First-principles data

| Compound | Space group | System | Theory | Remark | ¹⁷⁷Hf isotropic hyperfine parameter a_iso [MHz] | ¹⁷⁷Hf dipolar HFC A_dip (A∥ = A_iso + 2A_dip) [MHz] |
|---|---|---|---|---|---|---|
| HfO2 | Pca21 | F on O's site next to F on O's site, charge +1, spin 1/2, on the O site with 3 Hf at a mean 2.10 Å and the O site with 3 Hf at a mean 2.10 Å, about C1 symmetry, nucleus: Hf with 7 O at 2.05 to 2.23 Å, 3.34 Å from the atom with the most spin | r²SCAN on HSE06 geometries | hardly checked against measurements for such a metal; this charge is never the stable one; the electron may be partly the host's own; the orbital term is left out, and may be large; the isotropic part lacks core polarization | 32.3 | -0.92 |
| HfZrO4 | Pc | Ta on Hf's site next to Y on Zr's site, polar orthorhombic phase, Hf and Zr in alternate (001) planes, charge +1, spin 1/2, about C1 symmetry, nucleus: Hf with 7 O at 2.05 to 2.21 Å, 2.16 Å from the atom with the most spin | PBEsol on HSE06 geometries | a lower, rearranged state exists; the isotropic part lacks core polarization | -15.2 | 0.40 |